DFT results

ordered Hf2.5Ti0.5MoN4 (P2/m, #10); DFT (PBEsol); ΔEf: -1.6 eV per atom
SrCa2Pd2 (P4/mbm), Au substituting for Pd, 1 in 12; SCAN+rVV10 (remark: doubtful: it includes the strain energy of another functional's geometry); energy of substitution: -0.6 eV
CaBiTe2Br (C2/m, #12); DFT (PBEsol); V/N: 35 Å³/atom
Cu2SiS2Se (Imm2), (010) surface, 11.0 Å film; HSE06 hybrid DFT; conduction band minimum below the vacuum level: 3.8 eV
Ca2Ge3O8 (C2/m), (110) surface, 10.3 Å film; r2SCAN meta-GGA; theoretical Eg (direct): 3.769 eV
Ti10B5CSi4 (Pm, #6); DFT (PBEsol); V/N: 13 Å³/atom
SnSi3 (Cm), neutral Cu interstitial, 40-atom cell, Sn-rich; optPBE-vdW (remark: doubtful: it includes the strain energy of another functional's geometry); energy of formation: 1.4 eV
2H-YCuO2 (P63/mmc, #194), erbium dopant on an yttrium site (Er_Y), site fraction 1/8; r2SCAN meta-GGA; net spin magnetization integrated over the cell: 3 μB; largest local magnetic moment (spin contribution): 2.909 μB
AgCu2, (11-20)-cut slab, slab thickness ca. 8 Å, Miller indices {211} in the underlying cubic lattice, Pt substitution at the outermost Ag positions; HSE06 hybrid DFT; theoretical bandgap energy: 0.0 eV
Ti3VC2N2(010) surface (Cm, #8), 7.4 Å thin film; BEEF-vdW; density of states within about 0.2 eV of the Fermi energy: 0.485 states/eV per atom
La3AgAu (Cmcm, #63); HSE06 hybrid DFT; ΔEf: -0.4 eV per atom
Ca2LaIr (Pnma, #62); r2SCAN+SOC; density of states within about 0.4 eV of the Fermi energy: 0.786 states/eV per atom